Q: What does DFT-r2SCAN give for SrScPd2Al (I-4m2, no. 119)?
A: The principal component of the electric field gradient at the aluminum site is 0.57 ×10²¹ V/m², the EFG asymmetry (Al) is 0.00, the magnitude of e²qQ/h at the Al site is 2.02 MHz and the highest Al NQR frequency is 0.607 MHz.

Task: estimate the DFT-r2SCAN result for La3BO3N2 (Pnma, no. 62).
Answer: principal component of the electric field gradient at the boron site 2.24 ×10²¹ V/m², EFG asymmetry (B) 0.57, magnitude of e²qQ/h at the B site 2.20 MHz and highest B NQR frequency 1.16 MHz

Q: What does DFT-r2SCAN give for LaTiIr2Ga (I-4m2)?
A: The principal component of the electric field gradient at the lanthanum site is 10.8 ×10²¹ V/m², the EFG asymmetry (La) is 0.00, the magnitude of e²qQ/h at the La site is 53.6 MHz, the highest La NQR frequency is 11.5 MHz, the principal component of the electric field gradient at the titanium site is 0.90 ×10²¹ V/m² and the EFG asymmetry (Ti) is 0.00.

Task: estimate the DFT-r2SCAN result for BaPt5Sn2 (Immm, no. 71).
Answer: principal component of the electric field gradient at the barium site 7.26 ×10²¹ V/m², EFG asymmetry (Ba) 0.38, magnitude of e²qQ/h at the Ba site 41.5 MHz, highest Ba NQR frequency 21.2 MHz, principal component of the electric field gradient at the tin site 14.4 ×10²¹ V/m² and EFG asymmetry (Sn) 0.17

Q: What does DFT-r2SCAN give for BaZnOS (Cmcm, no. 63)?
A: The principal component of the electric field gradient at the barium site is -5.13 ×10²¹ V/m², the EFG asymmetry (Ba) is 0.95, the magnitude of e²qQ/h at the Ba site is 29.3 MHz, the highest Ba NQR frequency is 16.7 MHz, the principal component of the electric field gradient at the zinc site is -0.66 ×10²¹ V/m² and the EFG asymmetry (Zn) is 0.28.

Task: estimate the DFT-r2SCAN result for Cu5AuZn2 (Pbam, no. 55).
Answer: principal component of the electric field gradient at the zinc site 0.88 ×10²¹ V/m², EFG asymmetry (Zn) 0.61, magnitude of e²qQ/h at the Zn site 2.61 MHz and highest Zn NQR frequency 0.736 MHz

Q: What does r²SCAN+rVV10 give for Y2SbP (R-3m, no. 166)?
A: The principal component of the electric field gradient at the phosphorus site is -0.58 ×10²¹ V/m² and the EFG asymmetry (P) is 0.00.

Q: What does r²SCAN+rVV10 give for Ag(O2)F (Cmcm, no. 63)?
A: The principal component of the electric field gradient at the silver site is -11.9 ×10²¹ V/m², the EFG asymmetry (Ag) is 0.52, the principal component of the electric field gradient at the oxygen site is 15.1 ×10²¹ V/m², the EFG asymmetry (O) is 0.02, the magnitude of e²qQ/h at the O site is 9.36 MHz and the highest O NQR frequency is 2.81 MHz.